Simulation summary

Within HSE06 + one-dimensional multiphonon theory, a nitrogen–vacancy defect pair (N(O)–V(O)) in alpha-alumina (net spin 1 μB at charge +2 and 0 μB at charge +1, in a metastable form at charge +2) (remark: such values missed their lab check badly, and real capture can be far faster) is found to have a direct multiphonon capture cross-section at 300 K (hole capture at charge +1) of 1.2e-17 cm², a direct multiphonon capture cross-section at 150 K (hole capture at charge +1) of 1.6e-18 cm², a direct multiphonon capture cross-section at 450 K (hole capture at charge +1) of 2.8e-17 cm², a direct multiphonon capture coefficient at 300 K (hole capture at charge +1) of 9.2e-11 cm³/s and an activation energy of the capture cross-section near 300 K (hole capture at charge +1) of 0.06 eV.
the gas-phase reaction In(NH2)2Cl + NH3 → In(NH2)3 + HCl was studied in collision-limit rate theory on ωB97M-V//ωB97X-D3(BJ) (remark: this method missed its lab check on rates; no saddle was found, and the real rate may be far lower), where its log10 of an upper bound on the rate constant in cm³ molecule⁻¹ s⁻¹ (100 °C, high-pressure limit) equals -25.5, its log10 of an upper bound on the rate constant in cm³ molecule⁻¹ s⁻¹ (200 °C, high-pressure limit) equals -22.1, its log10 of an upper bound on the rate constant in cm³ molecule⁻¹ s⁻¹ (300 °C, high-pressure limit) equals -19.8 and its log10 of an upper bound on the rate constant in cm³ molecule⁻¹ s⁻¹ (400 °C, high-pressure limit) equals -18.2.
Sc_Ta in ε-TaN(10-11) (N termination, site depth 3.3 Å) was studied in rev-vdW-DF2 (remark: this method missed its lab check on pure metals), where its substitution energy (Sc taken from solid Sc, Ta returned to solid Ta) equals -0.46 eV.
Within HISS, oxygen vacancy with 2 incorporated hydrogen atoms near the interface of amorphous Al2O3 on amorphous SiO2 (0.5 Å into the amorphous SiO2 from interface 1) (remark: one site in one model; a metastable level in HSE06; the passivant doesn't stay bonded at the defect; a nearby site is lower; a lower state of another sort isn't counted; the same calculation in HSE06 missed its lab check) is found to have a transition level above valence band of amorphous Al2O3 (+1/0) of 1.48 eV.